Crystal; Symmetry; Case; Functional; Mean atomic volume [Å3/atom]
ScInN₂; I4₁/amd, No. 141; under 10 GPa pressure; DFT (PBEsol); 11.4